Relaxed structures from a DFT study of these cases:
- C on O's site with added H near the interface of amorphous Al2O3 on amorphous InGaZn4O7
- C on O's site near the interface of amorphous Al2O3 on amorphous InGaZn4O7

They can include metastable forms and reference structures, such as a clean host or a free molecule. Learned potentials proposed many of the starting structures, and made any amorphous part.

A periodic cell (Al52CGa11HIn11O154Zn44, charge +6, net moment 1 μB), relaxed in r2SCAN:
274
Lattice="11 0 0 0 11 0 0 0 25.5228" pbc="T T T"
Al 3.663 1.391 0.083
Zn 0.575 1.36 0.246
O 5.592 3.992 0.2
Zn 3.631 4.446 0.151
O 8.595 7.804 0.195
Al 10.688 4.63 0.417
Zn 2.258 7.008 0.449
Zn 5.141 8.684 0.424
Ga 6.683 0.529 0.547
Zn 10.539 7.946 0.471
O 7.029 9.756 0.626
In 7.592 5.849 0.697
O 3.258 8.88 0.826
Zn 8.661 2.306 1.456
O 3.026 5.646 1.505
O 6.049 7.228 1.467
O 4.011 1.86 1.75
O 10.449 1.55 1.871
O 7.788 3.99 2.06
O 0.935 7.62 2.124
O 6.936 1.358 2.164
O 10.866 4.491 2.214
In 7.778 8.476 2.169
In 5.747 3.187 2.259
Zn 4.518 6.525 2.425
Zn 1.398 5.696 2.628
O 8.74 6.612 2.582
Zn 2.436 8.899 2.659
Zn 10.685 10.882 2.809
O 1.7 10.687 3.03
Ga 3.115 0.944 3.089
O 9.556 9.333 3.07
Zn 0.379 2.754 3.197
O 4.867 4.835 3.345
Zn 10.51 7.643 3.489
In 8.998 4.796 3.601
O 3.846 7.902 3.681
Zn 6.35 0.548 3.841
O 7.013 9.58 3.763
O 2.188 2.375 3.893
O 4.417 10.895 3.889
O 5.454 2.414 4.315
O 1.973 5.429 4.505
Zn 5.316 8.932 4.482
O 10.199 3.322 4.738
In 3.456 3.821 4.71
Ga 8.696 9.987 4.743
Zn 5.819 5.67 4.772
O 10.328 0.117 4.853
O 0.986 8.392 4.857
Zn 1.154 10.355 5.001
O 9.944 6.358 5.078
Zn 2.627 7.256 5.069
O 7.612 4.922 5.244
O 7.716 0.462 5.464
O 6.394 7.296 5.541
Zn 4.332 0.408 5.747
In 0.362 4.796 5.761
Zn 9.446 1.625 5.877
Ga 8.167 6.767 5.908
In 6.521 3.083 5.953
O 8.86 8.656 6.099
O 2.449 0.13 6.245
O 4.843 4.511 6.152
O 5.207 9.668 6.358
In 10.816 7.968 6.543
O 1.825 3.551 6.671
Zn 1.5 1.638 6.898
O 3.309 7.574 6.865
Zn 6.706 10.757 7.021
O 5.43 1.435 7.053
Zn 5.266 7.875 7.099
O 8.14 2.616 7.187
Zn 2.883 9.5 7.397
O 10.68 1.416 7.536
O 0.482 6.124 7.46
O 8.525 6.599 7.795
O 0.963 9.102 7.798
Zn 4.615 5.112 7.936
Zn 2.176 6.852 8.246
Zn 0.095 10.718 8.383
Zn 4.13 1.077 8.479
Ga 1.886 3.784 8.534
Zn 6.873 2.087 8.598
Zn 9.7 2.761 8.579
O 5.759 6.728 8.604
Zn 7.2 5.315 8.712
O 2.521 2.075 8.875
O 5.821 3.871 8.908
Zn 10.166 5.583 8.866
In 8.169 8.354 8.901
O 3.87 10.195 8.943
O 7.055 10.208 8.927
O 3.027 5.124 9.015
O 8.687 4.373 9.447
O 9.567 9.828 9.418
O 0.315 3.917 9.49
O 5.505 1.409 9.919
O 8.499 1.818 9.982
O 2.472 7.456 10.063
O 1.149 10.847 10.069
Ga 8.343 0 10.331
Zn 5.494 10.437 10.299
O 10.35 6.846 10.35
Zn 5.583 7.351 10.415
Ga 5.209 3.106 10.538
In 2.788 9.474 10.625
In 2.035 1.576 10.878
O 7.568 7.684 10.888
Zn 10.82 9.723 10.931
Ga 8.295 3.412 11.042
Zn 3.336 5.392 10.977
Ga 0.987 7.086 11.059
O 3.551 3.353 11.342
O 4.784 8.878 11.306
Zn 0.164 4.236 11.507
O 6.582 3.769 11.573
Zn 8.983 6.567 11.711
O 7.002 10.704 11.698
O 3.193 0.129 11.84
O 4.9 6.177 11.89
O 9.523 10.727 11.899
O 0.429 2.35 12.024
O 0.968 8.652 12.005
O 9.291 4.65 12.092
O 1.589 5.619 12.073
Zn 7.624 9.028 12.458
Ga 10.054 1.236 12.71
O 8.39 2.162 12.838
Zn 6.295 5.245 12.76
Zn 4.76 7.901 13.009
Ga 6.938 0.962 13.128
O 5.223 1.427 13.263
Zn 3.772 3.09 13.284
Al 3.805 0.408 13.446
O 9.069 7.921 13.363
Zn 10.988 8.46 13.679
Al 2.066 6.081 13.801
Zn 8.895 3.801 13.912
O 3.127 7.498 13.953
O 2.738 1.627 14.087
Zn 1.068 2.479 14.141
O 5.555 3.944 14.095
O 6.469 8.27 14.174
O 10.743 1.002 14.347
O 2.844 4.587 14.324
O 7.681 5.634 14.326
O 4.198 9.927 14.435
O 10.682 3.855 14.464
O 0.566 6.773 14.467
O 7.184 10.796 14.618
Al 8.006 7.43 14.706
O 1.225 9.583 14.795
Al 2.832 8.874 15.046
H 7.195 5.292 15.101
C 5.194 4.062 15.271
Al 5.835 9.771 15.281
Al 0.205 10.826 15.522
O 8.057 2.095 15.842
O 4.372 3.146 15.774
O 9.549 10.18 15.933
Al 8.17 0.372 16.001
O 5.465 5.065 16.01
Al 2.829 4.357 16.135
Al 10.881 3.967 16.16
Al 0.617 6.794 16.212
O 1.506 3.228 16.265
O 2.212 6.035 16.326
O 8.721 7.454 16.373
O 5.311 0.192 16.547
O 3.104 8.416 16.74
O 10.493 5.577 16.768
O 6.39 8.95 16.794
Al 4.754 1.782 16.925
O 0.745 0.478 16.992
Al 9.638 8.873 17.105
O 7.696 4.565 17.157
O 0.333 8.262 17.174
O 10.081 3.036 17.332
Al 8.297 2.82 17.407
Al 1.51 1.904 17.479
Al 3.43 6.676 17.501
Al 8.914 5.796 17.601
O 7.698 0.171 17.754
O 3.247 1.641 17.784
Al 5.987 4.703 17.784
O 5.882 2.833 17.857
O 3.474 4.674 17.879
Al 6.058 10.489 18.04
Al 6.487 7.821 18.14
O 5.227 6.505 18.209
Al 1.86 8.836 18.201
O 9.335 9.527 18.715
O 7.797 6.757 18.751
O 2.522 7.285 18.816
O 1.183 2.915 18.894
O 2.481 10.335 18.918
O 8.754 2.132 19.061
O 9.442 4.832 19.13
Al 8.89 0.329 19.244
Al 10.31 3.21 19.178
O 5.757 9.078 19.161
O 5.259 0.677 19.337
Al 3.398 0.803 19.402
Al 2.562 4.069 19.371
Al 5.558 2.774 19.641
O 6.132 4.533 19.613
O 0.803 8.811 19.837
O 3.781 2.852 20.079
O 1.318 5.225 20.056
Al 10.103 8.802 20.105
O 10.668 0.425 20.247
Al 5.264 5.944 20.154
Al 8.608 5.88 20.216
Al 1.255 10.43 20.425
Al 2.27 6.806 20.469
O 9.683 7.196 20.529
O 7.782 10.949 20.604
O 3.679 5.563 20.681
Al 4.96 8.756 20.708
O 2.445 0.672 20.916
O 10.649 3.127 20.971
Al 6.197 0.521 21.12
O 5.894 7.25 21.131
O 3.289 8.335 21.082
O 5.872 2.245 21.274
Al 0.734 4.411 21.509
Al 10.785 1.533 21.746
O 9.584 9.334 21.701
O 5.223 10.153 21.676
Al 4.152 2.726 21.974
O 8.467 5.704 21.981
O 2.336 3.764 22.16
O 1.857 6.601 22.191
Al 9.142 7.49 22.234
Al 8.465 10.604 22.286
O 0.95 10.21 22.369
O 9.262 1.242 22.561
Al 2.342 0.42 22.714
Al 3.363 5.37 22.668
O 3.967 1.22 22.902
O 4.775 4.177 22.857
Al 2.998 8.123 22.856
O 6.854 0.439 22.967
O 10.844 4.889 22.986
O 7.677 8.056 22.988
O 1.063 1.723 23.052
Al 6.039 7.303 23.14
O 4.274 6.897 23.181
O 10.507 7.613 23.34
O 7.613 3.498 23.377
Al 8.998 4.705 23.355
Al 10.671 9.438 23.467
O 3.261 9.885 23.538
Al 5.04 10.628 23.464
Al 7.928 1.784 23.583
Al 0.84 6.405 23.739
Al 1.685 3.326 23.915
Al 6.105 4.295 24.033
O 8.993 10.05 23.951
O 5.787 8.941 24.105
O 2.317 5.154 24.182
O 6.63 5.957 24.191
O 1.959 7.9 24.284
Al 7.75 8.956 24.6
O 3.095 2.817 24.845
O 5.085 0.439 25.137
O 9.11 4.811 25.137
Al 2.161 9.617 25.094
O 0.435 3.219 25.214
O 0.34 9.611 25.163
O 8.001 1.555 25.294
O 2.213 0.384 25.492
O 0.358 6.192 25.489

A periodic cell (Al52CGa11HIn11O154Zn44, charge +5), relaxed in r2SCAN:
274
Lattice="11 0 0 0 11 0 0 0 25.5228" pbc="T T T"
Al 3.613 1.381 0.047
Zn 3.569 4.402 0.123
Zn 0.525 1.339 0.214
O 5.523 3.923 0.193
O 8.56 7.781 0.207
Al 10.645 4.614 0.401
Zn 2.231 6.96 0.381
Zn 5.077 8.688 0.417
Ga 6.633 0.514 0.537
Zn 10.502 7.932 0.51
O 6.979 9.742 0.612
In 7.551 5.834 0.696
O 3.189 8.847 0.8
Zn 8.617 2.31 1.427
O 6.005 7.221 1.431
O 2.974 5.616 1.477
O 3.95 1.897 1.706
O 10.406 1.556 1.845
O 6.885 1.362 2.146
O 7.759 3.984 2.066
O 0.863 7.61 2.106
O 10.819 4.492 2.192
In 7.727 8.458 2.154
In 5.718 3.186 2.268
Zn 4.473 6.517 2.373
Zn 1.34 5.707 2.599
O 8.677 6.604 2.608
Zn 2.368 8.876 2.638
Zn 10.661 10.885 2.765
Ga 3.053 0.953 3.024
O 9.53 9.338 3.009
O 1.657 10.684 2.992
Zn 0.327 2.768 3.169
O 4.901 4.872 3.307
Zn 10.471 7.647 3.505
In 8.937 4.795 3.636
O 3.801 7.887 3.624
O 6.958 9.562 3.722
Zn 6.324 0.575 3.838
O 2.147 2.399 3.835
O 4.391 10.947 3.79
O 5.439 2.466 4.375
Zn 5.238 8.947 4.43
O 1.946 5.445 4.459
In 3.443 3.843 4.595
O 10.184 3.345 4.723
Ga 8.673 9.99 4.663
O 10.305 0.141 4.806
Zn 5.769 5.751 4.809
O 1.005 8.392 4.823
Zn 1.122 10.36 4.987
O 9.953 6.34 5.063
Zn 2.663 7.246 5.082
O 7.576 4.981 5.298
O 7.676 0.423 5.386
Zn 4.295 0.533 5.642
O 6.392 7.366 5.591
In 0.364 4.811 5.73
Zn 9.428 1.578 5.876
Ga 8.169 6.849 5.896
O 8.937 8.655 5.948
O 4.648 4.655 6.048
In 6.429 3.199 6.113
O 2.431 0.195 6.162
O 4.966 9.706 6.216
In 10.845 7.982 6.525
O 1.767 3.553 6.675
Zn 1.481 1.64 6.88
O 3.36 7.588 6.853
Zn 6.607 10.694 6.855
O 5.423 1.391 7.016
O 8.225 2.5 7.14
Zn 5.404 8.056 7.234
Zn 2.963 9.541 7.271
O 0.532 6.145 7.433
O 10.709 1.41 7.576
O 0.963 9.214 7.705
O 8.638 6.729 7.777
Zn 4.627 5.106 7.904
O 6.129 3.891 8.181
Zn 2.257 6.845 8.204
O 6.738 9.486 8.376
Zn 4.184 1.163 8.488
Zn 9.71 2.795 8.532
Ga 1.9 3.788 8.514
Zn 7.284 5.392 8.492
Zn 0.102 10.736 8.461
Zn 6.958 2.174 8.631
O 5.716 6.649 8.598
O 2.553 2.103 8.902
Zn 10.214 5.645 8.855
O 3.9 10.254 8.875
O 3.058 5.104 9.039
In 8.313 8.368 9.095
O 8.722 4.447 9.368
O 0.337 3.962 9.469
O 9.519 10.019 9.59
O 5.678 1.327 9.835
O 2.432 7.586 9.953
Zn 5.681 10.188 9.954
O 8.583 1.95 10.078
O 1.199 10.888 10.127
O 10.348 7 10.278
Zn 5.585 7.222 10.397
In 2.879 9.535 10.563
Ga 8.553 0.228 10.696
In 2.099 1.622 10.914
Zn 3.456 5.175 10.948
O 7.538 7.526 10.903
Ga 8.338 3.59 10.996
Ga 1.014 7.179 10.988
Zn 10.881 9.923 11.136
O 4.802 8.793 11.228
Ga 5.419 2.312 11.325
O 7.094 10.405 11.309
O 3.723 3.188 11.427
O 6.586 3.75 11.523
Zn 0.271 4.292 11.459
Zn 9.066 6.67 11.745
O 3.372 0.201 11.756
O 4.865 6.08 11.94
O 9.422 4.762 11.983
O 1.655 5.687 11.974
O 0.963 8.67 12.046
O 0.601 2.486 12.109
O 9.689 0.025 12.156
Zn 7.486 8.985 12.457
Zn 6.292 5.193 12.789
O 5.621 1.315 12.921
Zn 4.768 7.872 12.941
Ga 10.169 1.573 12.982
O 8.501 2.429 13.032
Al 4.049 0.48 13.328
Zn 3.878 3.455 13.34
O 9.061 7.975 13.356
Al 2.052 6.148 13.724
Zn 10.969 8.504 13.723
Zn 8.973 4.325 13.893
O 3.13 7.549 13.882
Ga 7.188 1.537 14
O 3.087 1.746 13.996
O 7.563 5.651 14.138
O 6.453 8.278 14.147
Zn 1.383 2.586 14.173
O 2.661 4.603 14.302
O 0.075 1.128 14.45
O 10.696 3.857 14.426
O 0.555 6.776 14.435
O 4.263 10.005 14.361
Al 7.969 7.328 14.639
O 7.187 10.78 14.698
O 1.273 9.607 14.795
C 5.121 3.297 14.881
Al 2.893 8.934 14.966
O 6.217 2.751 15.119
Al 5.817 9.761 15.271
H 5.843 5.649 15.623
Al 0.31 10.861 15.577
O 8.4 1.765 15.782
O 4.314 3.225 15.938
O 9.675 10.075 15.885
Al 8.245 0.089 16.105
Al 10.971 3.933 16.103
Al 2.896 4.406 16.152
Al 0.703 6.75 16.176
O 1.594 3.216 16.253
O 2.335 6.108 16.253
O 8.807 7.38 16.293
O 5.454 5.71 16.506
O 5.333 0.266 16.604
O 3.221 8.523 16.652
O 10.607 5.528 16.773
O 6.317 8.929 16.768
O 7.917 4.314 16.961
O 0.796 0.471 17.082
Al 4.776 1.847 17.129
O 0.417 8.233 17.103
Al 9.729 8.767 17.056
Al 8.54 2.647 17.281
O 10.274 2.979 17.322
Al 8.97 5.692 17.49
Al 1.494 1.959 17.556
Al 3.476 6.527 17.604
O 7.733 0.035 17.801
Al 6.39 4.792 17.778
O 3.217 1.578 17.893
Al 1.987 8.805 17.92
O 5.875 2.977 18.025
O 3.321 4.694 17.954
Al 6.291 7.733 18.056
Al 6.055 10.443 18.056
O 7.489 6.412 18.357
O 4.947 6.731 18.636
O 2.361 7.275 18.707
O 9.47 9.465 18.657
O 8.874 2.031 18.962
O 1.201 2.967 18.982
O 2.317 10.152 18.958
O 9.352 4.795 19.105
Al 10.341 3.222 19.181
O 5.891 9.047 19.197
Al 8.96 0.245 19.264
O 5.177 0.529 19.332
Al 3.338 0.577 19.382
Al 2.541 4.186 19.514
Al 5.564 3.015 19.768
O 6.342 4.712 19.788
O 1.145 5.299 20.088
Al 9.968 8.64 20.108
O 3.821 2.985 20.166
Al 8.237 5.651 20.169
Al 5.13 5.988 20.245
O 0.69 8.479 20.189
O 10.655 0.306 20.279
O 9.046 7.214 20.347
Al 1.938 7.016 20.407
Al 1.193 10.217 20.502
O 7.777 10.936 20.579
O 3.549 5.513 20.69
Al 4.964 8.713 20.686
O 2.408 0.532 20.895
Al 6.155 0.479 21.037
O 10.567 3.078 20.976
O 3.259 8.34 21.042
O 5.847 7.225 21.242
O 5.892 2.21 21.261
Al 0.623 4.394 21.502
Al 10.749 1.472 21.732
O 9.488 9.25 21.686
O 5.204 10.118 21.657
Al 4.122 2.7 21.977
O 8.427 5.576 21.966
O 2.223 3.758 22.131
O 1.798 6.628 22.18
Al 8.969 7.385 22.172
Al 8.416 10.564 22.269
O 0.903 10.137 22.406
O 9.225 1.199 22.556
Al 3.26 5.366 22.611
Al 2.305 0.371 22.697
O 4.709 4.16 22.846
Al 2.934 8.098 22.822
O 3.929 1.187 22.869
O 6.814 0.395 22.951
O 1.027 1.673 23.023
O 10.786 4.828 23.008
O 7.607 7.967 23.052
O 4.187 6.868 23.198
Al 5.949 7.271 23.177
O 10.402 7.52 23.236
O 7.546 3.447 23.394
Al 8.948 4.635 23.368
Al 10.591 9.341 23.439
Al 5.011 10.6 23.436
O 3.22 9.861 23.523
Al 7.879 1.732 23.571
Al 0.765 6.387 23.708
Al 1.609 3.313 23.875
O 8.937 10 23.93
Al 6.035 4.254 24.037
O 5.723 8.923 24.105
O 2.247 5.137 24.158
O 6.545 5.913 24.221
O 1.877 7.893 24.257
Al 7.702 8.919 24.603
O 3.028 2.788 24.785
O 5.04 0.428 25.115
O 9.052 4.768 25.146
O 0.265 9.569 25.142
Al 2.091 9.59 25.066
O 0.379 3.195 25.193
O 7.974 1.511 25.284
O 2.163 0.357 25.482
O 0.296 6.181 25.465

A periodic cell (Al52CGa11HIn11O154Zn44, charge +5), relaxed in r2SCAN:
274
Lattice="11 0 0 0 11 0 0 0 25.5228" pbc="T T T"
Al 3.632 1.35 0.016
Zn 3.569 4.373 0.126
Zn 0.546 1.318 0.199
O 5.522 3.881 0.196
O 8.579 7.757 0.217
Al 10.66 4.591 0.405
Zn 2.237 6.946 0.396
Zn 5.093 8.673 0.419
Ga 6.644 0.49 0.547
Zn 10.516 7.898 0.517
O 6.999 9.719 0.611
In 7.573 5.818 0.702
O 3.2 8.828 0.798
Zn 8.622 2.298 1.424
O 6.013 7.204 1.431
O 2.979 5.592 1.477
O 3.949 1.862 1.684
O 10.416 1.543 1.826
O 7.761 3.971 2.064
O 0.871 7.592 2.111
O 6.889 1.349 2.15
O 10.819 4.479 2.196
In 7.728 8.442 2.16
In 5.716 3.17 2.265
Zn 4.474 6.509 2.371
Zn 1.342 5.689 2.6
O 8.678 6.591 2.612
Zn 2.369 8.872 2.636
Zn 10.658 10.873 2.748
Ga 3.052 0.948 3.019
O 9.529 9.33 3.002
O 1.655 10.679 2.976
Zn 0.317 2.753 3.171
O 4.899 4.861 3.3
Zn 10.473 7.645 3.507
In 8.926 4.786 3.644
O 3.802 7.884 3.62
O 6.953 9.566 3.712
Zn 6.309 0.576 3.846
O 2.146 2.4 3.817
O 4.38 10.947 3.805
O 5.432 2.466 4.372
Zn 5.236 8.949 4.439
O 1.939 5.45 4.461
In 3.432 3.843 4.587
Ga 8.663 10.004 4.648
O 10.171 3.34 4.723
O 10.291 0.153 4.789
Zn 5.755 5.754 4.803
O 0.993 8.402 4.821
Zn 1.105 10.372 4.981
O 9.943 6.343 5.063
Zn 2.652 7.257 5.076
O 7.562 4.99 5.3
O 7.666 0.43 5.385
O 6.368 7.373 5.584
Zn 4.275 0.531 5.66
In 0.351 4.816 5.725
Zn 9.41 1.584 5.878
Ga 8.148 6.868 5.886
O 8.921 8.664 5.922
O 4.627 4.666 6.039
In 6.411 3.205 6.112
O 2.405 0.201 6.165
O 4.974 9.722 6.221
In 10.821 7.988 6.517
O 1.739 3.558 6.673
O 3.334 7.629 6.846
Zn 1.465 1.639 6.922
Zn 6.604 10.716 6.868
O 5.398 1.409 7.029
O 8.191 2.493 7.151
Zn 5.386 8.083 7.237
Zn 2.919 9.565 7.295
O 0.513 6.154 7.432
O 10.675 1.422 7.579
O 0.91 9.232 7.708
O 8.613 6.771 7.766
Zn 4.607 5.132 7.893
O 6.11 3.922 8.166
Zn 2.235 6.877 8.191
O 6.725 9.519 8.398
Zn 4.159 1.2 8.508
Zn 9.677 2.804 8.537
Ga 1.869 3.821 8.507
Zn 7.256 5.433 8.458
Zn 0.032 10.741 8.469
Zn 6.915 2.202 8.641
O 5.688 6.681 8.595
Zn 10.19 5.672 8.841
O 2.499 2.118 8.875
O 3.851 10.295 8.888
O 3.028 5.143 9.01
In 8.303 8.39 9.122
O 8.702 4.484 9.32
O 0.317 3.977 9.485
O 9.457 10.079 9.617
O 5.636 1.385 9.864
O 2.379 7.633 9.937
Zn 5.639 10.218 9.956
O 8.546 2.01 10.114
O 1.143 10.908 10.127
O 10.249 7.048 10.253
Zn 5.566 7.267 10.398
In 2.836 9.581 10.593
Ga 8.465 0.279 10.709
In 1.998 1.662 10.883
Zn 3.425 5.284 10.91
Ga 0.927 7.238 10.928
O 7.499 7.597 10.933
Ga 8.271 3.688 10.95
O 4.751 8.845 11.212
Zn 10.818 10.008 11.182
Ga 5.384 2.412 11.334
O 3.648 3.238 11.334
O 7.006 10.479 11.347
O 6.529 3.864 11.454
Zn 0.224 4.312 11.475
O 3.291 0.286 11.783
Zn 9.003 6.714 11.782
O 1.575 5.753 11.929
O 4.831 6.145 11.914
O 9.374 4.792 11.982
O 0.887 8.699 12.021
O 0.485 2.486 12.135
O 9.591 0.078 12.178
Zn 7.442 9.073 12.503
Zn 6.253 5.257 12.828
Zn 4.753 7.919 12.931
O 5.508 1.502 12.996
Ga 9.975 1.633 13.02
O 8.324 2.503 13.191
Zn 3.519 3.483 13.206
Al 3.98 0.582 13.351
O 9.029 8.046 13.384
Al 2.008 6.261 13.648
Zn 10.92 8.534 13.725
O 3.068 7.666 13.808
Zn 8.94 4.371 13.917
O 2.975 1.819 14.053
O 7.59 5.734 14.148
O 6.412 8.305 14.142
Ga 6.966 1.656 14.195
Zn 1.218 2.55 14.179
O 5.283 4.085 14.214
O 2.578 4.726 14.249
O 4.24 10.094 14.318
O 10.831 1.213 14.535
O 10.681 3.939 14.451
O 0.586 6.856 14.501
Al 7.953 7.388 14.679
O 1.193 9.73 14.665
O 7.097 10.81 14.701
Al 2.82 9.071 14.873
C 4.801 3.557 15.271
Al 5.75 9.739 15.31
O 5.378 2.441 15.594
Al 0.242 10.9 15.559
H 6.088 5.725 15.727
O 8.07 1.813 15.872
O 9.622 10.118 15.929
Al 3.018 4.416 16.036
Al 8.147 0.082 16.119
Al 0.043 3.993 16.117
O 1.672 3.251 16.214
Al 0.827 6.794 16.229
O 2.473 6.13 16.314
O 8.837 7.37 16.337
O 3.167 8.773 16.54
O 5.723 5.868 16.616
O 5.343 0.039 16.675
O 6.402 8.819 16.736
O 10.715 5.571 16.837
O 0.881 0.476 17.018
O 7.968 4.339 16.971
O 0.459 8.296 17.1
Al 9.75 8.779 17.072
Al 4.946 1.651 17.192
Al 8.561 2.682 17.301
O 10.297 2.969 17.256
Al 1.611 1.95 17.477
Al 9.04 5.711 17.503
O 3.319 1.57 17.834
Al 3.462 6.341 17.786
O 7.74 10.975 17.839
Al 6.475 4.757 17.869
Al 2.055 8.906 17.869
O 5.924 2.938 18.047
O 3.385 4.559 17.951
Al 6.278 7.56 17.954
Al 6.109 10.282 18.097
O 7.568 6.369 18.472
O 4.964 6.606 18.706
O 2.4 7.345 18.691
O 9.519 9.457 18.685
O 8.936 1.995 18.936
O 1.256 2.896 18.938
O 2.345 10.208 18.988
Al 10.41 3.169 19.148
O 9.427 4.747 19.1
O 5.894 8.893 19.165
Al 8.989 0.213 19.265
O 5.23 0.489 19.315
Al 3.372 0.655 19.422
Al 2.592 4.084 19.533
Al 5.595 2.947 19.786
O 6.388 4.624 19.824
O 1.223 5.269 20.047
Al 10.024 8.642 20.134
O 3.829 2.811 20.157
Al 8.339 5.638 20.164
O 0.741 8.491 20.233
O 10.682 0.288 20.298
Al 5.209 5.903 20.317
Al 1.934 7.044 20.394
O 9.198 7.163 20.376
Al 1.234 10.234 20.517
O 7.81 10.906 20.585
O 3.635 5.365 20.696
Al 5.003 8.641 20.681
O 2.439 0.532 20.947
O 10.632 3.057 20.948
Al 6.188 0.43 21.041
O 3.304 8.264 21.041
O 5.909 2.155 21.287
O 5.895 7.175 21.28
Al 0.662 4.394 21.481
O 5.236 10.064 21.64
Al 10.773 1.464 21.738
O 9.51 9.228 21.705
Al 4.143 2.633 22.004
O 8.45 5.553 21.966
O 2.248 3.713 22.113
O 1.826 6.57 22.154
Al 9.014 7.358 22.185
Al 8.449 10.546 22.28
O 0.92 10.128 22.437
O 9.242 1.19 22.556
Al 3.289 5.307 22.602
Al 2.314 0.345 22.749
Al 2.98 8.041 22.822
O 3.956 1.136 22.915
O 4.734 4.099 22.856
O 6.838 0.35 22.955
O 1.033 1.661 23.042
O 10.809 4.797 22.992
O 7.648 7.927 23.073
O 4.219 6.804 23.198
Al 5.986 7.229 23.193
O 10.443 7.494 23.245
O 7.565 3.42 23.395
Al 8.966 4.609 23.367
Al 5.035 10.546 23.434
Al 10.617 9.316 23.454
O 3.257 9.798 23.511
Al 7.891 1.705 23.573
Al 0.798 6.352 23.706
Al 1.614 3.292 23.868
O 8.966 9.983 23.944
Al 6.055 4.215 24.051
O 2.26 5.099 24.14
O 5.748 8.88 24.105
O 6.57 5.871 24.236
O 1.91 7.845 24.245
Al 7.731 8.896 24.611
O 3.037 2.766 24.776
Al 2.114 9.547 25.047
O 5.056 0.373 25.123
O 9.072 4.748 25.143
O 0.396 3.178 25.198
O 0.294 9.52 25.154
O 7.978 1.49 25.287
O 2.176 0.331 25.393
O 0.322 6.152 25.465
